Simulation summary

At the r2SCAN level, indium at the zinc position (site 2 of 2) in hexagonal Zn₃Pd₅Sr₄ (No. 187) (1 in 9) shows a lattice constant a of 4.438 Å, a lattice constant c of 16.94 Å, a mean distance from the doped site to its 3 nearest neighbours of 2.657 Å and a change in volume per atom of 1.251 %.
At the r2SCAN+rVV10 level, a neutral lanthanum self-interstitial in orthorhombic Ta₃LaO₉ (No. 62) (52-atom cell, from the pure elements) (remark: doubtful: it includes the strain energy of another functional's geometry) shows a formation energy of -0.06 eV.